{"formula": "fluorinated monoclinic HfO2(-111) surface (18.3 F/nm²)", "case": "N atom (bonded to 2 C and Ta, and to Hf of the surface; N-C 1.48 to 1.49 Å, N-Ta 2.26 Å, N-surface Hf 2.28 Å) of intact adsorbed Ta(NMe2)5, coverage 0.76 per nm²", "xc": "HSE06 ΔSCF on r2SCAN+rVV10 geometries", "remark": "not checked against measurements; the surface is metastable, as it has a lower form; a bond of the surface opens", "core-level N 1s binding-energy shift (relative to N bonded to 2 C and Ta in gaseous Ta(NMe2)5, a mean over 5 such atoms) [eV]": 2.74}